| Formula | Symmetry | Method | Remark | Magnetic moment [μ_B/atom] |
|---|---|---|---|---|
| Zn$_5$Se$_4$S | R3m | r2SCAN | - | 0.0 |
| CrAl$_4$ | Cm | r2SCAN | - | 0.0 |
| SrP | P$\bar{6}$2m | r2SCAN | - | 0.0 |
| In$_8$SbAs$_7$ | F$\bar{4}$3m | r²SCAN+rVV10 | - | 0.0 |
| Sr$_5$Bi$_3$ | P6$_3$/mcm | PBEsol | the magnetic order is undecided | 0.1 |
| ScVO4 | Cmcm | r2SCAN | - | 0.0 |
| silver chromium thiophosphate | C2/c | r²SCAN+rVV10 | - | 0.0 |
| Ga$_{24}$ZrSi$_7$C$_8$N$_{24}$ | Cm | r²SCANh | - | 0.0 |
| Pd2InSe3 | P-3m1 | r²SCAN+rVV10 | - | 0.0 |
| Mn$_3$MoS$_6$ | P$\bar{1}$ | r2SCAN | - | 0.0 |
| Hf4PbC3 | P63/mmc | r²SCAN+rVV10 | - | 0.0 |
| LiHf7N8 | Fm-3m | r2SCAN | - | 0.0 |
| Ba2BiSbO6 | R-3 | r²SCAN+rVV10 | - | 0.0 |
| Y$_4$CoSe$_3$ | Pm$\bar{3}$m | r2SCAN | - | 0.0 |
| Ta3Pd2 | I4/mmm | r2SCAN | - | 0.0 |
| Th$_3$As$_4$ | I$\bar{4}$3d | r²SCAN+rVV10 | - | 0.0 |
| Ca3InSn3 | Imm2 | r²SCAN+rVV10 | - | 0.0 |
| V5Si3B | P63/mcm | r2SCAN | - | 0.0 |
| EuPd$_3$B | Pm$\bar{3}$m | PBEsol | - | 0.0 |
| SrMg$_3$Cd$_8$Te$_{12}$ | P1 | HSEsol | - | 0.0 |
| Sc$_5$Sb$_4$S | R$\bar{3}$m | r²SCAN+rVV10 | - | 0.0 |
| ZnGa$_2$SnO$_6$ | R3 | r2SCAN | - | 0.0 |
| InSiSe$_3$ | P$\bar{3}$1m | HSE06+D3 | - | 0.0 |
| In$_3$AlN$_4$ | Pmn2$_1$ | r2SCAN | - | 0.0 |
| Sc$_7$Mg$_5$ | Cm | r2SCAN | - | 0.0 |
| ZrIn | P4/mmm | r2SCAN | - | 0.0 |
| Hf2NbC2 | C2/m | r2SCAN | - | 0.0 |
| Ti$_2$SnO$_6$ | P$\bar{3}$1m | r2SCAN | - | 0.0 |
| Cs$_3$RbCu$_4$(SO$_4$)$_8$ | P$\bar{1}$ | r²SCAN+U | - | 0.0 |
| Hg$_2$Ge$_2$AsP$_3$ | C2 | HSE06 | - | 0.0 |
| CaLa2SnO6 | R3 | r2SCAN | - | 0.0 |
| AlGePo | R$\bar{3}$m | r²SCAN+rVV10 | - | 0.0 |